crystal & system & functional & remark & shift of the vacuum level from the unmodified surface (against the potential deep in the slab) [eV] \\
\hline
initially bare rutile SnO2(110) surface at HBr coverage of 4.7 nm⁻² & 1.29 nm² surface cell & rev-vdW-DF2//r²SCAN+rVV10 & sensitive to the slab's thickness & -0.79 \\
fluorinated alpha-Al2O3(0001) with 15.3 bridging F/nm², following adsorption of 5.8 HF/nm² & 1.37 nm² surface cell & rev-vdW-DF2//r²SCAN+rVV10 & a rebuilt layer, which a real surface needn't reach & -0.89 \\
initially bare tetragonal SrTiO3(001), TiO2-ended, after adsorbing 5.0 HBr per nm² & 1.21 nm² cell & HSE06//r²SCAN+rVV10 & a rebuilt layer, which a real surface needn't reach & 1.41 \\
S-substituted bixbyite Y2O3(111) (6.2 O per nm² replaced by S, starting from the bare surface) & 1.94 nm² surface cell & rev-vdW-DF2//r²SCAN+rVV10 & a rebuilt layer, which a real surface needn't reach & 1.91 \\